formula  space group  system  functional  remark  result
elementary step CHCHCCCHCHCC* + * → CCHCCCHCHCC* + H* on Rh(100)  -  -  RPBE//rev-vdW-DF2  -  barrier height from the adsorbed reactant to the transition state 0.74 eV
α-cristobalite SiO2(101) with 4.9 single silanols per nm²  -  band of the Hf-O stretch of OH bonded to Hf (mixed with the motion of the slab's own bonds; Hf-O stretch of O bonded to Hf and Si; 2 modes per cell) at the reacting site after the step O-Hf(C5H5)2Cl* + H2O → O-Hf(C5H5)2(OH)* + HCl (earlier: HfCp2Cl2 binds at O-H and loses Cl as HCl), 1.6 nm² cell  r2SCAN+rVV10  the product may have lower forms; less sure, as it couples to atoms that were held  relative contribution of the named vibration to the band 42 %
monoclinic ZrO2  P21/c  N on O's site next to Nb on Zr's site, charge +1, spin 1/2, on the O site with 3 Zr at a mean 2.09 Å, about C1 symmetry, nucleus: Nb with 6 O at 1.91 to 2.23 Å and 1 N at 2.02 Å, part of the defect, 2.02 Å from the atom with the most spin  DD-PBE0 on HSE06 geometries  this charge is never the stable one  atomic spin population (Voronoi partitioning) -0.022 electrons
sapphire (Al2O3)  -  substitutional Si impurity at the Al site, μ_tot(q = -1) = 0 μB, μ_tot(q = -2) = 1 μB  HISS  it has rearranged away from the named sites; from an extrapolated curve; such values missed their lab check  relaxation energy in charge state -2, from the equilibrium geometry of charge state -1 2.94 eV; Huang–Rhys factor on the q = -2 potential energy surface, starting from the q = -1 structure 67